First-principles data

At the r2SCAN+D3(BJ)-ATM level, Cs$_{2}$KMoBrF$_{5}$ [I4mm, no. 107] shows an atomic volume of 23.3 Å3/atom.
At the OFR2 level, CoNiTe2O2 [P4mm] (remark: doubtful: the cell and its end members may not have kept one structure) shows a ΔE$_{mix}$ vs. P4/nmm NiTeO and P4/nmm CoTeO of -39.02 meV per atom.
At the DFT (PBEsol) level, Sc$_{3}$AgAl$_{2}$ [P4/mmm, no. 123] shows a lowest optical phonon frequency at Γ (imaginary shown as negative) of 94.31 cm^-1.
At the hybrid DFT (HSE06) level, InAl3BSb5 [R3m] (remark: doubtful: it includes the strain energy of another functional's geometry) shows an E$_{form}$ of 0.00 eV per atom.
According to rVV10, Bi$_{3}$S$_{3}$O$_{2}$ [I4/mmm, no. 139] (+1.5% uniaxial strain along [100]) (remark: without LO-TO splitting) has a highest phonon wavenumber at q = 0 (without LO–TO splitting) of 488 cm^-1.
According to DFT (r2SCAN), Rb$_{2}$TeBr$_{5}$Cl [I4, no. 79] has a density of 3.865 g/cm3, a mean distance to the closest neighbouring atom of 2.889 Å, a unit-cell edge length a of 7.619 Å, a length of lattice vector c of 10.86 Å, a mean Br NN distance of 2.715 Å and a mean Cl NN distance of 2.562 Å.
At the DFT (r2SCAN) level, LiZnPSe$_{4}$ [I-4, no. 82] shows an E$_{form}$ of -0.62 eV per atom.
At the PET-OMAD-S (machine-learned potential) level, WMoRhPt [Pmmm, no. 47] shows an atomic volume of 14.6 Å3/atom.
At the DFT (PBEsol) level, ordered TiAuCuIn$_{0.5}$Al$_{0.5}$ [P-4m2, no. 115] shows an E$_{form}$ of -0.31 eV per atom.
According to DFT (r2SCAN), zinc-blende Si$_{0.5}$Ge$_{0.5}$ [F-43m, no. 216] has an E$_{form}$ of 0.02 eV per atom.
According to DFT (PBEsol), NbRhAl$_{2}$ [P4/mmm, no. 123] has an atomic volume of 14.7 Å3/atom.
According to r2SCAN+rVV10, Pd$_{3}$In [P6$_{3}$/mmc, no. 194] has a D(E) averaged from about 0.2 eV below to about 0.2 eV above E$_{F}$ of 0.677 states/eV per atom.